Within LDA, phosphorus substituting for germanium (P$_{\mathrm{Ge}}$) (site 5 of 5) in rhombohedral Ge$_{5}$Si$_{7}$ (R3) (1 in 10) (remark: doubtful: it includes the strain energy of another functional's geometry) is found to have a ΔE$_{sub}$ of 0.25 eV.
Silver substituting for magnesium (Ag$_{\mathrm{Mg}}$) in rhombohedral PbMgSe$_{2}$ (R$\bar{3}$m) (1 in 7) was studied in PET-OMat-S (machine-learned potential), where its ΔE$_{sub}$ equals 2.38 eV.
Aluminum substituting for tin (Al$_{\mathrm{Sn}}$) in monoclinic ordered Sn$_{0.5}$Ge$_{0.5}$Te (Cm) (1 in 9) was studied in r²SCAN (remark: doubtful: the cells may differ in a second way, such as a distortion that only some of them made, so their differences needn't come from the stated change), where its ΔE$_{sub}$ equals 0.40 eV.
Phosphorus substituting for silicon (P$_{\mathrm{Si}}$) (site 2 of 5) in monoclinic ordered Si$_{2.5}$Ge$_{0.5}$C$_{2}$ (Cm) (1 in 15) was studied in PBE, where its ΔE$_{sub}$ equals 1.46 eV.
Si substituting for In in wurtzite InN (P63mc) (1 in 18) was studied in r²SCAN, where its ΔE$_{sub}$ equals -1.92 eV.
Within PET-OMAD-S (machine-learned potential), antimony substituting for niobium (Sb$_{\mathrm{Nb}}$) (4-fold site) in orthorhombic Nb$_{8}$N$_{5}$ (Cmmm) (1 in 16) is found to have a ΔE$_{sub}$ of 4.66 eV.
Fe substituting for Co in IrCoCu2Al4 (Cmm2) (1 in 4) was studied in vdW-DF-C09 (remark: doubtful: it includes the strain energy of another functional's geometry), where its ΔE$_{sub}$ equals 0.35 eV.
Within PBE, Ni substituting for Al in Co2AlSi2 (P-3m1) (1 in 6) is found to have a ΔE$_{sub}$ of 1.20 eV.
Within r²SCAN, gold substituting for platinum (Au$_{\mathrm{Pt}}$) (12-fold site) in tetragonal Pt$_{5}$HgP (P4/mmm) (1 in 20) is found to have a ΔE$_{sub}$ of 0.07 eV.
Tellurium substituting for selenium (Te$_{\mathrm{Se}}$) in cubic palladium diselenide (1 in 16) was studied in r²SCAN, where its ΔE$_{sub}$ equals 0.05 eV.
Silicon substituting for nitrogen (Si$_{\mathrm{N}}$) in cubic Ga$_{4}$P$_{3}$N (P$\bar{4}$3m) (1 in 4) was studied in PBE, where its ΔE$_{sub}$ equals 0.33 eV.
Within PET-OMAD-S (machine-learned potential), silicon substituting for phosphorus (Si$_{\mathrm{P}}$) (next to 3 Ga and 1 In) in rhombohedral ordered In$_{0.5}$Ga$_{0.5}$P$_{0.75}$As$_{0.25}$ (R3m) (1 in 12) is found to have a ΔE$_{sub}$ of 1.23 eV.
Zr substituting for Nb in NbWAl10 (P312) (1 in 4) was studied in PBE, where its ΔE$_{sub}$ equals 0.43 eV.
Within PBE, B substituting for C (site 1 of 2) in HfMoC (P31m) (1 in 9) (remark: doubtful: it includes the strain energy of another functional's geometry) is found to have a ΔE$_{sub}$ of 0.67 eV.
Within PET-MAD-S 1.6 (machine-learned potential), germanium substituting for carbon (Ge$_{\mathrm{C}}$) in tetragonal Ti$_{2}$CN (P4/mmm) (1 in 8) is found to have a ΔE$_{sub}$ of 3.93 eV.
Ruthenium substituting for cobalt (Ru$_{\mathrm{Co}}$) (site 2 of 2) in orthorhombic Co$_{3}$NiSi$_{8}$ (Cmmm) (1 in 6) was studied in vdW-DF (remark: doubtful: it includes the strain energy of another functional's geometry), where its ΔE$_{sub}$ equals 0.78 eV.